Calculated properties

PET-OMAD-S (machine-learned potential) run on LaPt2ScZn in I-4m2, (001) biaxial strain, ε_∥ = +3%, ε_⊥ = 0 finished: energy relative to the unstrained cell = 23.13 meV/atom, mean in-plane stress, positive in tension = 5.693 GPa
DFT (r2SCAN) run on As4CdHgSr4 in Cm, biaxially strained by +0.5% in the (001) plane finished: energy relative to the unstrained cell = 0.393 meV/atom, mean in-plane stress, positive in tension = 0.434 GPa
DFT-PBEsol run on CMgN2 in R-3m, biaxially strained by +2% in the (0001) plane finished: energy relative to the unstrained cell = 4.290 meV/atom, mean in-plane stress, positive in tension = 3.247 GPa
DFT-PBEsol run on BaSi2 in P4332, +2.4% biaxial strain in the (001) plane, other dimensions held finished: energy relative to the unstrained cell = 10.85 meV/atom, mean in-plane stress, positive in tension = 2.823 GPa
DFT-PBEsol run on chalcopyrite AgGaS2 in I-42d, -3% biaxial strain in the (001) plane finished: energy relative to the unstrained cell = 8.494 meV/atom, mean in-plane stress, positive in tension = -2.206 GPa
PET-MAD-S 1.6+D3(BJ) (machine-learned potential) run on As4Ca3Cd2Cu2 in P-3m1, biaxially strained by -2.25% in the (11-20) plane finished: energy relative to the unstrained cell = 8.443 meV/atom, mean in-plane stress, positive in tension = -2.949 GPa
hybrid DFT (HSE06) run on Al2In2NP3 in Amm2, biaxially strained by -1.5% in the (001) plane finished: energy relative to the unstrained cell = 3.778 meV/atom, mean in-plane stress, positive in tension = -2.000 GPa
DFT-PBEsol run on CSi3 in P-4m2, (001) biaxial strain, ε_∥ = +1.6%, ε_⊥ = 0 finished: energy relative to the unstrained cell = 6.193 meV/atom, mean in-plane stress, positive in tension = 4.258 GPa
DFT (r2SCAN) run on GaAl3N4 in C2/m, -3% biaxial strain in the (001) plane, other dimensions held finished: energy relative to the unstrained cell = 36.26 meV/atom, mean in-plane stress, positive in tension = -24.01 GPa
DFT (LDA) run on α-quartz SiO2 in P3221, +2.25% shear strain between [1-100] and [0001] finished: energy relative to the unstrained cell = 1.054 meV/atom, shear stress = 1.211 GPa
DFT-PBEsol run on CdPb4STe4 in R-3m, biaxially strained by -0.8% in the (0001) plane finished: energy relative to the unstrained cell = 0.808 meV/atom, mean in-plane stress, positive in tension = -0.536 GPa
DFT (r2SCAN) run on Al3AsNP in P3m1, (11-20) biaxial strain, ε_∥ = +1%, ε_⊥ = 0 finished: energy relative to the unstrained cell = 2.509 meV/atom, mean in-plane stress, positive in tension = 2.288 GPa
hybrid DFT (HSE06) run on Au2GaMn in Fm-3m, uniaxial strain ε = +1.2% along [110] (remark: doubtful: the k-mesh, or the interpolation on it, may be too coarse) finished: energy relative to the unstrained cell = -0.903 meV/atom, uniaxial stress, positive in tension = -0.303 GPa
rVV10 run on Ge3Se3SnTe in Pm, biaxially strained by -2.4% in the (001) plane finished: energy relative to the unstrained cell = 7.096 meV/atom, mean in-plane stress, positive in tension = -1.768 GPa
DFT-PBEsol run on Al2CO in R-3m, biaxially strained by +2.25% in the (10-10) plane finished: energy relative to the unstrained cell = 12.52 meV/atom, mean in-plane stress, positive in tension = 8.771 GPa
hybrid DFT (HSE06) run on delafossite AgAlO2 in R-3m, biaxially strained by +0.8% in the (10-10) plane finished: energy relative to the unstrained cell = 1.861 meV/atom, mean in-plane stress, positive in tension = 3.326 GPa
GFN1-xTB (tight binding) run on AlGaIn2N4 in P-42m, (001) biaxial strain, ε_∥ = -3%, ε_⊥ = 0 finished: energy relative to the unstrained cell = 17.39 meV/atom, mean in-plane stress, positive in tension = -6.782 GPa
DFT-PBEsol run on AlAsIn2Sb2 in I-4m2, biaxially strained by +4.5% in the (001) plane finished: energy relative to the unstrained cell = 24.04 meV/atom, mean in-plane stress, positive in tension = 2.682 GPa
DFT-PBEsol run on Li2S in Pnma, -1.5% biaxial strain in the (100) plane finished: energy relative to the unstrained cell = 2.173 meV/atom, mean in-plane stress, positive in tension = -1.704 GPa
GFN1-xTB (tight binding) run on GeSi7 in I-42m, +3% biaxial strain in the (001) plane finished: energy relative to the unstrained cell = 14.98 meV/atom, mean in-plane stress, positive in tension = 3.437 GPa
DFT-PBEsol run on CsAuZnSe2 in Cmme, +3.38% shear strain between [001] and [100] finished: energy relative to the unstrained cell = 1.307 meV/atom, shear stress = 0.443 GPa
DFT-PBEsol run on Ag2ZnSnS4 in I-42m, -0.5% biaxial strain in the (110) plane finished: energy relative to the unstrained cell = 0.355 meV/atom, mean in-plane stress, positive in tension = -0.512 GPa
DFT (r2SCAN) run on AgCsRbSb in Ama2, biaxially strained by -1.5% in the (001) plane finished: energy relative to the unstrained cell = 2.130 meV/atom, mean in-plane stress, positive in tension = -0.574 GPa
DFT (r2SCAN) run on fergusonite LuNbO4 in C2/c, +2.4% uniaxial strain along [100] finished: energy relative to the unstrained cell = 1.730 meV/atom, uniaxial stress, positive in tension = 1.440 GPa
DFT (LDA) run on AlIn4P4Sb in Imm2, under uniaxial strain of +1.5% in the [010] direction, other dimensions fixed finished: energy relative to the unstrained cell = 2.099 meV/atom, uniaxial stress, positive in tension = 1.748 GPa
DFT (r2SCAN) run on In3GaN4 in I-42m, +3% biaxial strain in the (001) plane, other dimensions held finished: energy relative to the unstrained cell = 24.14 meV/atom, mean in-plane stress, positive in tension = 8.621 GPa
DFT-PBEsol run on MgBe5S2Te4 in P3m1, +3% uniaxial strain along [0001] finished: energy relative to the unstrained cell = 7.252 meV/atom, uniaxial stress, positive in tension = 3.684 GPa
DFT (LDA) run on B2NP in Pmn21, +5.4% shear strain between [100] and [010] finished: energy relative to the unstrained cell = 16.43 meV/atom, shear stress = 11.42 GPa
GFN1-xTB (tight binding) run on beta-N4Si3 in P6_3/m, (0001) biaxial strain, ε_∥ = +1.5%, ε_⊥ = 0 finished: energy relative to the unstrained cell = 7.408 meV/atom, mean in-plane stress, positive in tension = 6.762 GPa
r2SCAN+D4 run on BSe in R-3m, biaxially strained by +0.8% in the (0001) plane finished: energy relative to the unstrained cell = 1.771 meV/atom, mean in-plane stress, positive in tension = 2.224 GPa
DFT (LDA) run on Ca3GaO in Pm-3m, biaxially strained by +0.8% in the (001) plane (remark: doubtful: the k-mesh, or the interpolation on it, may be too coarse) finished: energy relative to the unstrained cell = 0.688 meV/atom, mean in-plane stress, positive in tension = 0.772 GPa
DFT (LDA) run on FH2K2Rb in I4/mmm, biaxially strained by +1.5% in the (001) plane finished: energy relative to the unstrained cell = 1.688 meV/atom, mean in-plane stress, positive in tension = 0.870 GPa